Calculated properties

PtAu4 in I4/m, (101) surface, 10.3 Å film | DFT-r2SCAN | work function 5.20 eV
Ti2Pd2Au2InAl in P-4m2, point defect In_{Al}×, 32-atom cell, from the pure elements | DFT-r2SCAN | formation energy 0.58 eV
TiNb3Co8 in P3m1, point defect Zr_{Nb} (next to 12 Co and 4 Nb), 1 in 9 | DFT-r2SCAN (remark: doubtful) | lattice constant a 4.793 Å | lattice constant c 7.795 Å | mean distance from the doped site to its 16 nearest neighbours 2.863 Å | change in volume per atom 0.493 %
ScAlTe3 in R-3 | SevenNet-l3i5 (machine-learned potential) | volume 28.7 Å³/atom
PdGa4Al in I4/mcm, point defect Cd_{Al}, 12.5% Cd | DFT-PBEsol | density of states within about 0.4 eV of the Fermi level 0.267 states/eV per atom
ScRhCoIn in F-43m | DFT-PBEsol | volume 15.2 Å³/atom
W3Mo2Ni in Amm2, (010) face, 9.7 Å film | DFT-HSE06 (remark: doubtful: it includes the strain energy of another functional's geometry) | surface energy 3.41 J/m2
NbMoS2Se2 in Cm, ultrathin sheet, 1 layer | DFT (LDA) (remark: doubtful: it includes the strain energy of another functional's geometry) | formation energy -0.92 eV/atom
InSnTe in R-3m | PET-OMAD-S+D3(BJ) (machine-learned potential) | bulk modulus 33 GPa
PdAuSn in I4mm, (110) surface, 12.5 Å film | DFT-HSE06 | density of states within about 0.2 eV of the Fermi level 0.244 states/eV per atom
BaCaZn2Sn2 in P-3m1, (11-20) face, 7.0 Å film | DFT-HSE06 (remark: doubtful) | computed band gap 0.20 eV
Mg7TiH16 in Fm-3m, point defect Ti_{Mg}× (site 2 of 2), 24-atom cell | DFT-HSE06 | density of states within about 0.4 eV of the Fermi level 0.069 states/eV per atom | net spin moment of the cell 2.307 μB | largest spin moment on one atom 0.669 μB